ordered Cs₀.₅Li₀.₅BBr₄ (R3̄, no. 148) | r²SCAN+rVV10 shifted to the HSE06 gap | refractive index at 589 nm (across c): 1.86 | refractive index at 589 nm (along c): 1.85
C5H13N3O3 (P-1) | r²SCAN+rVV10 shifted to the HSE06 gap | refractive index at 589 nm (at 28° from c): 1.47 | refractive index at 589 nm (at 40° from a): 1.62 | refractive index at 589 nm (at 46° from b): 1.64
CrSO4 (Cmcm) | r²SCAN+U shifted to the HSE06 gap | refractive index at 589 nm (along a): 1.70 | refractive index at 589 nm (along b): 1.74 | refractive index at 589 nm (along c): 1.73
TiAlLa₃S₇ (P6₃, no. 173) | r²SCAN shifted to the HSE06 gap | refractive index at 589 nm (across c): 2.71 | refractive index at 589 nm (along c): 1.69
V₂CaO₄ (Fddd, no. 70) | r²SCAN+U shifted to the HSE06 gap | refractive index at 589 nm (along a): 2.13 | refractive index at 589 nm (along b): 2.17 | refractive index at 589 nm (along c): 2.03
ZrCa₄N₄ (P1̄, no. 2) | r²SCAN shifted to the HSE06 gap | refractive index at 589 nm (at 32° from a): 2.47 | refractive index at 589 nm (at 55° from c): 2.49 | refractive index at 589 nm (at 35° from c): 2.52
maricite-type sodium nickel phosphate | r²SCAN+U shifted to the HSE06 gap | refractive index at 589 nm (along a): 1.71 | refractive index at 589 nm (along b): 1.73 | refractive index at 589 nm (along c): 1.72
SnIn₂I₂Cl₂ (Immm, no. 71) | r²SCAN+rVV10 shifted to the HSE06 gap | refractive index at 589 nm (along a): 2.70 | refractive index at 589 nm (along b): 2.72 | refractive index at 589 nm (along c): 3.64
M-type erbium tantalate | r²SCAN shifted to the HSE06 gap | refractive index at 589 nm (at 54° from a): 2.04 | refractive index at 589 nm (along b): 2.04 | refractive index at 589 nm (at 13° from c): 2.14
C₆H₉N₁₅O₄ (P1̄, no. 2) | r²SCAN+rVV10 shifted to the HSE06 gap | refractive index at 589 nm (at 32° from a): 1.63 | refractive index at 589 nm (at 48° from c): 2.06 | refractive index at 589 nm (at 24° from b): 2.07
NaRhBr4 (C2/m) | r²SCAN+rVV10 shifted to the HSE06 gap | refractive index at 589 nm (at 14° from c): 2.38 | refractive index at 589 nm (at 27° from a): 2.53 | refractive index at 589 nm (along b): 2.55
Hg₂BiK₃O₆ (C2/m, no. 12) | r²SCAN shifted to the HSE06 gap | refractive index at 589 nm (at 38° from c): 1.99 | refractive index at 589 nm (along b): 2.05 | refractive index at 589 nm (at 26° from a): 2.25